DFT results

When the Ge_{C} defect in ZnMn2C [R-3m] (1 out of 7) is calculated with PET-OMat-S (machine-learned potential), the ΔE_sub is 2.7 eV. When the neutral O_{i} defect in In2Zn [Fm-3m] (supercell size: 24 atoms) is calculated with r²SCAN (remark: doubtful), the DOS near E_F (about ±0.4 eV) is 0.317 states/eV per atom.